PbCaRu2O6 in I-42m by GGA-PBEsol → calculated energy gap 0.00 eV